DFT results

HfV<sub>2</sub>Rh<sub>9</sub> (space group #164) | HISS | mean atomic volume 13.6 Å³ per atom
Hg6SeSTe4 (space group C2) | HSE06 | mean atomic volume 32.1 Å³ per atom
In<sub>2</sub>Ga<sub>2</sub>P<sub>3</sub>As (space group #160) | GFN1-xTB (tight binding) | mean atomic volume 24.4 Å³ per atom
BaAg<sub>2</sub>SiSe<sub>2</sub>Te<sub>2</sub> (space group #5) | HSE12s (remark: doubtful) | mean atomic volume 29.5 Å³ per atom